r²SCAN ΔSCF on HSE06 geometries predicts that a Si atom (bonded to 2 O at 1.65 to 1.66 Å, 1 C at 2.07 Å and 1 Si at 2.46 Å; 1.4 Å from the defect's centre; 1.5 Å into the amorphous SiO2 from the interface at the C face (000-1) of 4H-SiC) at an O vacancy (charge 0; 2.3 Å into the amorphous SiO2 from the interface at the C face (000-1) of 4H-SiC) in a stack of SiO₂ (nitrided) on SiC (4H polytype, polar planes) (remark: atoms' shifts narrowly missed their lab check; one small model of the interface; the frozen core made Si's shifts 12% too large in test molecules) has a change in the same atom's Si 2p binding energy on introducing the defect of -0.54 eV.